Simulation summary

compound & space group & method & principal EFG component V$_{zz}$ at the Sr site [×10²¹ V/m²] & η$_Q$(Sr) & magnitude of the Sr quadrupole coupling constant [MHz] & Sr NQR frequency ν$_{NQR}$ (highest line) [MHz] & principal EFG component V$_{zz}$ at the Cu site [×10²¹ V/m²] & η$_Q$(Cu) \\
\hline
Cu2 S1 Se1 Sr1 & Cmcm & r²SCAN & 7.46 & 0.28 & 55.0 & 9.11 & -3.80 & 0.22 \\